First-principles data

When MoCp(CO)2(NO) adsorbed on Mo(110) precovered with 9.1 CO per nm² (slab cell with a surface area of 1.75 nm²) is calculated with optB88-vdW//rev-vdW-DF2 (remark: the same calculation in rev-vdW-DF2 missed its lab check on clean surfaces; an adsorbed state may be short-lived), the Ead (negative = bound) is -4.95 eV.

When the aqueous reaction H2O2 + Si(OH)3(SiH(SiH3)2) → H2O + Si(OH)3(OSiH(SiH3)2) (undissociated molecules at 1 mol/L in pure water, no explicit solvent) is calculated with r2SCAN-D4/SMD//B3LYP-D4 (remark: checked against only a few measurements), the ΔG_rxn at 25 °C is -509.5 kJ mol⁻¹.

We ran HSE on Mn_Ga-Sn_Ga in GaN (charge 0, spin 5/2, about C1 symmetry, nucleus: Mn with 4 N at 2.05 to 2.09 Å, part of the defect and with the most spin) and found that its spin-up minus spin-down electron count in the atom's Voronoi cell is 4.559 electrons, its l = 0 projected spin population in the atom's PAW sphere is 0.028 electrons, its spin-up minus spin-down p occupation in the atom's PAW sphere is 0.072 electrons and its d contribution to the site's PAW-sphere spin magnetisation is 4.294 electrons.

When gaseous MoClBr4 (name: tetrabromochloromolybdenum) is calculated with binary-encounter-Bethe (BEB) theory on G0W0 levels//ωB97X-D3(BJ) (remark: not checked against measurements), the Maxwellian EII rate coefficient at kT_e = 2 eV is 9.3e-16 m³/s, the Maxwellian EII rate coefficient at kT_e = 3 eV is 7.4e-15 m³/s, the Maxwellian EII rate coefficient at kT_e = 5 eV is 4.5e-14 m³/s and the Maxwellian EII rate coefficient at kT_e = 10 eV is 2.1e-13 m³/s.

We ran one-shot HSE06 on r2SCAN+rVV10 orbitals and geometries on a (10-10)-cut slab of B4 (wurtzite, P63mc) AlN with 6 cationic layers and vacuum on both sides (1 Lu (on Al) per 92 Å² 3×2 cell, clean faces, dopants in the first cation layer) (remark: not checked against measurements; the k-mesh can miss a band edge; 4f levels left out) and found that its ionization energy of the surface near the dopants is 5.56 eV, its ionization energy at the surface far from the dopants is 6.28 eV, its surface electron affinity on the side of the slab closer to the dopants is 2.05 eV, its E_vac − E_CBM at the far surface is 2.77 eV and its calculated energy band gap (counting any surface states) is 3.51 eV.

When one Co atom adsorbed on two Pt monolayers grown pseudomorphically on Ir(111) is calculated with r2SCAN+rVV10 (remark: this method missed its lab check on metal adatoms; the added element's arrangement is assumed), the atomic adsorption energy with respect to the isolated atom (negative means binding) is -3.992 eV.

When the reaction Ru(tmm)(CO)3* → Ru(CH2C(CH)CH2)(CO)3* + H* on Al/Ru-terminated RuAl(110) (tmm: trimethylenemethane) is calculated with harmonic transition-state theory on optB88-vdW//rev-vdW-DF2 (remark: the same calculation in rev-vdW-DF2 missed its lab check on barriers; a pose with a barely broken bond is lower), the log10 of the forward rate constant in s⁻¹ at 200 °C is 9.8, the log10 of the forward rate constant in s⁻¹ at 300 °C is 10.3 and the log10 of the forward rate constant in s⁻¹ at 400 °C is 10.7.

We ran PBEsol ΔSCF on HSE06 geometries on a Hf atom (bonded to 6 O at 1.93 to 2.52 Å; 2.4 Å from the defect's centre; 1.4 Å into the orthorhombic Hf0.5Zr0.5O2 from the interface) at an O vacancy (charge +2; 0.4 Å into the orthorhombic Hf0.5Zr0.5O2 from the interface) in a stack of orthorhombic Hf0.5Zr0.5O2(100)/amorphous SiO2 stack (remark: atoms' shifts narrowly missed their lab check; one small model of the interface; the alloy is an ordered stand-in; the frozen core made Hf's shifts 21% too large in test molecules) and found that its final-state (screening) contribution to the Hf 4f binding energy shift relative to the same atom in the defect-free structure is -0.03 eV.

We ran r²SCAN on a Ga atom (bonded to 6 O; 3.70 Å from the defect) at interstitial H (charge -1; as H on metal; nearest metals Ga at 1.6 Å, Ga at 2.8 Å, Ga at 2.9 Å, Ga at 3.0 Å and Ga at 3.2 Å) in amorphous Ga2O3 (remark: such values missed their lab check; a learned potential made the glass; usually not the lowest form at this charge) and found that its NQCC C_Q for Ga-71 is -19.4 MHz and its electric field gradient asymmetry parameter is 0.60.

We ran transition-state theory on r2SCAN+rVV10 on the etch step (*CH2)SiF3 + H2O(g) → *CH3 + SiF3(OH)(g) (H2O breaking the last Si-C back bond) on OH-terminated SiO2(101) (α-cristobalite, single silanols, 4.9 OH nm⁻²) (A_cell = 1.63 nm²) (remark: this method missed its lab check on barriers) and found that its log10 of the reaction rate per free site in s⁻¹ from the gas phase at 1 Torr and 25 °C is -20.6, its log10 of the reaction rate per free site in s⁻¹ from the gas phase at 1 Torr and 250 °C is -11.2, its log10 of the reaction rate per free site in s⁻¹ from the gas phase at 1 Torr and 600 °C is -6.1, its log10(k/s⁻¹) for barrier crossing from the adsorbed state at 25 °C is -19.8, its log10(k/s⁻¹) for barrier crossing from the adsorbed state at 250 °C is -6.6 and its log10(k/s⁻¹) for barrier crossing from the adsorbed state at 600 °C is 0.4.

When an O atom (bonded to 1 Ga and 2 Zn; to 1 In, 1 Ga and 1 Zn without the defect; 2.12 Å from the defect) at an O vacancy (charge +2; the missing O was bonded to 1 In and 2 Zn; nearest metals Zn at 2.0 Å, In at 2.2 Å, Zn at 2.4 Å, Ga at 2.7 Å and Ga at 2.7 Å) in amorphous InGaZnO4 is calculated with LAK on r2SCAN geometries (remark: such values missed their lab check; a learned potential made the glass), the ¹⁷O quadrupole coupling constant (C_Q) is 5.14 MHz.

We ran PBEsol on HSE06 geometries on F_O-Y_Hf in HfSiO4 in I4_1/amd (charge +1, spin 1/2, about Cs symmetry, nucleus: Si with 4 O at 1.60 to 1.69 Å, 1.69 Å from the atom with the most spin) and found that its spin-up minus spin-down electron count in the atom's Voronoi cell is -0.007 electrons.